Relaxed structures from a DFT study of the gas-phase abstraction Hf(CH3O)4 + CH3 → Hf(CH3O)3(HCHO) + CH4

They can include metastable forms and fragments. Learned potentials proposed many of the starting structures.

The reactants' complex (5 C, 15 H, 1 Hf and 4 O atoms, doublet), relaxed in ωB97X-D3(BJ):
25
pbc="F F F"
Hf 0.406 0.29 0.143
C 1.332 -1.961 -2.112
H 0.422 -2.549 -2.341
H 2.107 -2.662 -1.752
H 1.691 -1.512 -3.056
O 1.069 -0.981 -1.163
C -1.973 2.191 -1.177
H -2.366 2.952 -0.478
H -2.803 1.504 -1.431
H -1.664 2.707 -2.104
O -0.907 1.501 -0.612
C 3.004 2.159 1.032
H 3.913 1.846 0.487
H 3.209 2.075 2.115
H 2.817 3.224 0.802
O 1.914 1.374 0.672
C -0.841 -1.294 2.781
H -1.7 -1.884 2.407
H -1.214 -0.615 3.569
H -0.126 -1.996 3.247
O -0.239 -0.579 1.753
C -1.975 -1.42 -0.683
H -1.908 -1.132 -1.734
H -2.661 -0.891 -0.02
H -1.506 -2.347 -0.346
